Simulation summary

Compound & Space group & System & Functional & Density of states N(E) averaged over approximately E$_F$ ± 0.4 eV [states/eV per atom] \\
\hline
PtSiTi & Pnma, #62 & on the lattice of TiNiSi & WC & 0.345 \\